Within DFT-HSE06, the Xe_i^{0} defect in SrAg2Al3 (space group P6/mmm) (supercell size: 36 atoms) is found to have a density of states within about 0.4 eV of the Fermi level of 0.252 states/eV per atom.
The v_Zn^{0} defect (next to 3 Si) in Ca2Zn2SiGe (space group P-6m2) (supercell size: 24 atoms) was studied in DFT (LDA), where its density of states within about 0.4 eV of the Fermi level equals 0.296 states/eV per atom.
Within r2SCAN+SOC, the La_Y^{0} defect (site 1 of 2) in La12Y3In (space group P4/mmm) (supercell size: 32 atoms) is found to have a density of states within about 0.4 eV of the Fermi level of 1.403 states/eV per atom.
Within r2SCAN+rVV10, ZrNiSi (space group Imm2) is found to have a density of states within about 0.4 eV of the Fermi level of 0.544 states/eV per atom.